Calculated properties

Calculations on Ca₂TaWO₆ [P2₁/c] with r2SCAN+U yield a phonon free energy at 50 K of 62 meV per atom, a phonon free energy at 100 K of 60 meV per atom, a phonon free energy at 200 K of 51 meV per atom, a phonon free energy at 298 K of 33 meV per atom, a phonon free energy at 600 K of -57 meV per atom and a phonon free energy at 1000 K of -233 meV per atom.
With r²SCAN, we obtain for LiBF₄ (lithium fluoroborate) [P3₁21] a phonon free energy at 50 K of 83 meV per atom, a phonon free energy at 100 K of 80 meV per atom, a phonon free energy at 200 K of 67 meV per atom, a phonon free energy at 298 K of 48 meV per atom, a phonon free energy at 600 K of -43 meV per atom and a phonon free energy at 1000 K of -216 meV per atom.
Calculations on Nd3AgSiSe7 [P63] with r2SCAN+rVV10 yield a phonon free energy at 50 K of 27 meV per atom, a phonon free energy at 100 K of 22 meV per atom, a phonon free energy at 200 K of -1 meV per atom, a phonon free energy at 298 K of -35 meV per atom, a phonon free energy at 600 K of -182 meV per atom and a phonon free energy at 1000 K of -437 meV per atom.
With r2SCAN+U, we obtain for Co₂O(PO₄) [C2/c] a phonon free energy at 50 K of 83 meV per atom, a phonon free energy at 100 K of 82 meV per atom, a phonon free energy at 200 K of 74 meV per atom, a phonon free energy at 298 K of 61 meV per atom, a phonon free energy at 600 K of -15 meV per atom and a phonon free energy at 1000 K of -168 meV per atom.
Calculations on CoU₂O₆ [P321] with r2SCAN+U yield a phonon free energy at 50 K of 55 meV per atom, a phonon free energy at 100 K of 53 meV per atom, a phonon free energy at 200 K of 42 meV per atom, a phonon free energy at 298 K of 23 meV per atom, a phonon free energy at 600 K of -75 meV per atom and a phonon free energy at 1000 K of -261 meV per atom.
Calculations on Zn₃Ta₂O₈ [C2/c] with r²SCAN yield a phonon free energy at 50 K of 66 meV per atom, a phonon free energy at 100 K of 64 meV per atom, a phonon free energy at 200 K of 53 meV per atom, a phonon free energy at 298 K of 36 meV per atom, a phonon free energy at 600 K of -55 meV per atom and a phonon free energy at 1000 K of -231 meV per atom.
Calculations on wurtzite manganese(II) selenide with r²SCAN yield a phonon free energy at 50 K of 27 meV per atom, a phonon free energy at 100 K of 21 meV per atom, a phonon free energy at 200 K of -2 meV per atom, a phonon free energy at 298 K of -36 meV per atom, a phonon free energy at 600 K of -185 meV per atom and a phonon free energy at 1000 K of -441 meV per atom.
Calculations on NaYSiS₄ [P2₁] with r²SCAN yield a phonon free energy at 50 K of 42 meV per atom, a phonon free energy at 100 K of 39 meV per atom, a phonon free energy at 200 K of 23 meV per atom, a phonon free energy at 298 K of -3 meV per atom, a phonon free energy at 600 K of -124 meV per atom and a phonon free energy at 1000 K of -341 meV per atom.
Calculations on Fe₂(SeO₃)₃ (iron(III) selenite) [P6₃/m] with r2SCAN+U yield a phonon free energy at 50 K of 68 meV per atom, a phonon free energy at 100 K of 66 meV per atom, a phonon free energy at 200 K of 55 meV per atom, a phonon free energy at 298 K of 37 meV per atom, a phonon free energy at 600 K of -53 meV per atom and a phonon free energy at 1000 K of -228 meV per atom.
Calculations on Ni4Ta2O9 [P-3c1] with r2SCAN+U yield a phonon free energy at 50 K of 66 meV per atom, a phonon free energy at 100 K of 65 meV per atom, a phonon free energy at 200 K of 56 meV per atom, a phonon free energy at 298 K of 41 meV per atom, a phonon free energy at 600 K of -44 meV per atom and a phonon free energy at 1000 K of -212 meV per atom.
Calculations on ScIr3B4 [P63/m] with r²SCAN yield a phonon free energy at 50 K of 65 meV per atom, a phonon free energy at 100 K of 63 meV per atom, a phonon free energy at 200 K of 53 meV per atom, a phonon free energy at 298 K of 35 meV per atom, a phonon free energy at 600 K of -55 meV per atom and a phonon free energy at 1000 K of -230 meV per atom.
With r2SCAN+U, we obtain for Sc₂V₂O₇ [P1̄] a phonon free energy at 50 K of 70 meV per atom, a phonon free energy at 100 K of 69 meV per atom, a phonon free energy at 200 K of 62 meV per atom, a phonon free energy at 298 K of 47 meV per atom, a phonon free energy at 600 K of -33 meV per atom and a phonon free energy at 1000 K of -194 meV per atom.
With r2SCAN+U, we obtain for MnGe₂O₆ [P4₂/mnm] a phonon free energy at 50 K of 84 meV per atom, a phonon free energy at 100 K of 83 meV per atom, a phonon free energy at 200 K of 78 meV per atom, a phonon free energy at 298 K of 68 meV per atom, a phonon free energy at 600 K of 3 meV per atom and a phonon free energy at 1000 K of -137 meV per atom.
Calculations on Mn3O4 [Pbcm] with r2SCAN+U yield a phonon free energy at 50 K of 63 meV per atom, a phonon free energy at 100 K of 62 meV per atom, a phonon free energy at 200 K of 53 meV per atom, a phonon free energy at 298 K of 37 meV per atom, a phonon free energy at 600 K of -49 meV per atom and a phonon free energy at 1000 K of -219 meV per atom.
With r²SCAN, we obtain for KSmPdO₃ [C2/m] a phonon free energy at 50 K of 50 meV per atom, a phonon free energy at 100 K of 48 meV per atom, a phonon free energy at 200 K of 34 meV per atom, a phonon free energy at 298 K of 12 meV per atom, a phonon free energy at 600 K of -95 meV per atom and a phonon free energy at 1000 K of -295 meV per atom.
Calculations on RbSmP4O12 [C2/c] with r²SCAN yield a phonon free energy at 50 K of 93 meV per atom, a phonon free energy at 100 K of 92 meV per atom, a phonon free energy at 200 K of 82 meV per atom, a phonon free energy at 298 K of 67 meV per atom, a phonon free energy at 600 K of -12 meV per atom and a phonon free energy at 1000 K of -167 meV per atom.
With r2SCAN+U, we obtain for mullite-type GdMn₂O₅ a phonon free energy at 50 K of 71 meV per atom, a phonon free energy at 100 K of 70 meV per atom, a phonon free energy at 200 K of 63 meV per atom, a phonon free energy at 298 K of 49 meV per atom, a phonon free energy at 600 K of -29 meV per atom and a phonon free energy at 1000 K of -187 meV per atom.
Calculations on Bi2NiMnO6 [C2/c] with r2SCAN+U yield a phonon free energy at 50 K of 58 meV per atom, a phonon free energy at 100 K of 56 meV per atom, a phonon free energy at 200 K of 45 meV per atom, a phonon free energy at 298 K of 25 meV per atom, a phonon free energy at 600 K of -71 meV per atom and a phonon free energy at 1000 K of -256 meV per atom.
Calculations on Ba₂HfTiN₄ [P4mm] with r²SCAN yield a phonon free energy at 50 K of 56 meV per atom, a phonon free energy at 100 K of 53 meV per atom, a phonon free energy at 200 K of 40 meV per atom, a phonon free energy at 298 K of 18 meV per atom, a phonon free energy at 600 K of -86 meV per atom and a phonon free energy at 1000 K of -281 meV per atom.
Calculations on Ba₅Tm₈Zn₄O₂₁ [I4/m] with r²SCAN yield a phonon free energy at 50 K of 51 meV per atom, a phonon free energy at 100 K of 49 meV per atom, a phonon free energy at 200 K of 36 meV per atom, a phonon free energy at 298 K of 15 meV per atom, a phonon free energy at 600 K of -90 meV per atom and a phonon free energy at 1000 K of -285 meV per atom.
Calculations on MnCo₅Ga₄ [P4/mmm] with r²SCAN yield a phonon free energy at 50 K of 37 meV per atom, a phonon free energy at 100 K of 35 meV per atom, a phonon free energy at 200 K of 21 meV per atom, a phonon free energy at 298 K of -3 meV per atom, a phonon free energy at 600 K of -119 meV per atom and a phonon free energy at 1000 K of -332 meV per atom.
Calculations on Ni₂W(CN)₈ [I4/mcm] with r²SCAN yield a phonon free energy at 50 K of 113 meV per atom, a phonon free energy at 100 K of 112 meV per atom, a phonon free energy at 200 K of 104 meV per atom, a phonon free energy at 298 K of 89 meV per atom, a phonon free energy at 600 K of 14 meV per atom and a phonon free energy at 1000 K of -135 meV per atom.
With r²SCAN, we obtain for YMg₂Ni₉ [R3̄m] a phonon free energy at 50 K of 36 meV per atom, a phonon free energy at 100 K of 34 meV per atom, a phonon free energy at 200 K of 19 meV per atom, a phonon free energy at 298 K of -6 meV per atom, a phonon free energy at 600 K of -125 meV per atom and a phonon free energy at 1000 K of -342 meV per atom.
Calculations on Ca₇NiIr₂O₁₂ [R32] with r2SCAN+U yield a phonon free energy at 50 K of 56 meV per atom, a phonon free energy at 100 K of 54 meV per atom, a phonon free energy at 200 K of 44 meV per atom, a phonon free energy at 298 K of 26 meV per atom, a phonon free energy at 600 K of -69 meV per atom and a phonon free energy at 1000 K of -252 meV per atom.